DFT results

Task: estimate the r2SCAN on r2SCAN+rVV10 geometries result for a C atom (in C3H9HfO3; bonded to 3 H and O; one of 3 alike) of the adsorbed product of the step O-H* + Hf(OMe)4 → O-Hf(OMe)3* + MeOH on α-cristobalite SiO2(101) with 4.9 single silanols per nm² (coverage 0.61 per nm²) (remark: the product may have lower forms).
Answer: Bader effective charge of carbon in the ground state 0.54 e, Bader charge on C in the core-hole state, including the charge of the hole -0.59 e, change in adsorbate Bader electron population from the ground state to the core-hole state (overestimates electron transfer) 0.10 and initial-state C 1s CLS range over like atoms (max − min) 0.16 eV

Task: estimate the r2SCAN on r2SCAN+rVV10 geometries result for a C atom (in C11H24HfN3, which has no bond to the surface; bonded to H, 2 C and Hf; one of 5 alike) of reacted HfCp(NMe2)3 (turned into C11H24HfN3 (with H from the slab, with no bond to the surface)) on Ru(0001) slab with H adatoms in threefold fcc sites at full monolayer coverage (adsorption density 0.99 nm⁻²) (remark: other products may be lower).
Answer: Bader effective charge of carbon in the ground state -0.19 e and initial-state C 1s CLS range over like atoms (max − min) 0.34 eV

Task: estimate the r2SCAN on r2SCAN+rVV10 geometries result for a C atom (bonded to 3 H and C; one of 3 alike) of intact adsorbed tBuNH2 on amorphous Al₂O₃ with 7.2 OH groups/nm² (adsorption density 0.90 nm⁻²) (remark: one small patch, and a learned potential made the glass; the surface is metastable, as it has a lower form).
Answer: Bader effective charge of carbon in the ground state -0.03 e, Bader charge on C in the core-hole state, including the charge of the hole -1.12 e, change in adsorbate Bader electron population from the ground state to the core-hole state (overestimates electron transfer) 0.08 and initial-state C 1s CLS range over like atoms (max − min) 0.25 eV

Q: What does r2SCAN on r2SCAN+rVV10 geometries give for a C atom (bonded to 3 H and Si; one of 3 alike) of intact adsorbed SiMe3(OEt) on hydroxylated monoclinic HfO2(-111), with 2.3 terminal OH and 2.3 bridging OH per nm² (coverage 0.76 per nm²)?
A: The Bader effective charge of carbon in the ground state is -0.75 e, the Bader charge on C in the core-hole state, including the charge of the hole is -1.41 e, the change in adsorbate Bader electron population from the ground state to the core-hole state (overestimates electron transfer) is 0.09 and the initial-state C 1s CLS range over like atoms (max − min) is 0.27 eV.